First-principles data

At the RPBE//rev-vdW-DF2 level, CHCCHCCCHCHO adsorbed on Ru(10-11) (remark: the same calculation in rev-vdW-DF2 missed its lab check on binding energies) shows a G_ads (harmonic), 10 Pa, 200 °C of -3.60 eV, a G_ads (harmonic), 10 Pa, 300 °C of -3.25 eV and a G_ads (harmonic), 10 Pa, 400 °C of -2.89 eV. According to rev-vdW-DF2, the reaction CH* → C* + H* on Al/Ni-terminated NiAl(110) (remark: this method missed its lab check) has a forward barrier Ea,fwd, referenced to the adsorbed reactant of 1.14 eV.